First-principles data

Formula & Case & Theory & Remark & Lower end of the band's harmonic frequency range [1/cm] & Highest harmonic normal-mode frequency within the band [1/cm] & Harmonic wavenumber for polarization perpendicular to the surface [1/cm] & Band position (harmonic, electric vector parallel to the surface) [1/cm] \\
\hline
β-Si$_3$N$_4$(0001) with surface densities of 6.0 nm⁻² for NH$_2$ and 6.0 nm⁻² for NH & band of the antisymmetric deformation of CH3 bonded to N (12 modes per cell) at the reacting site after the step N-H* + Hf(NMe2)4 → N-Hf(NMe2)3* + HNMe2, 1.5 nm² cell & r²SCAN+rVV10 & such values missed their lab check in r2SCAN+rVV10; the product may have lower forms & 1453 & 1502 & 1489 & 1475 \\
(101)-oriented alpha-cristobalite SiO$_2$ with 4.9 surface NH$_2$ sites per nm² & band of the wag of NH2 bonded to Si (mixed with the Si-N stretch of NH2 bonded to Si; 2 modes per cell) at the reacting site after the step N-H* + HfCl4 → N-HfCl3* + HCl, 1.6 nm² cell & r²SCAN+rVV10 & such values missed their lab check in r2SCAN+rVV10; one of several forms of this termination; the product may have lower forms; less sure, as it couples to atoms that were held & 603 & 616 & 615 & 610 \\